Simulation summary

Compound	Symmetry	System	Method	Volume [Å³ per atom]
Ge2 O6 Pb1 Sr1	Fm-3m, no. 225	[111] axis strained uniaxially by -1.5%	rVV10	11.8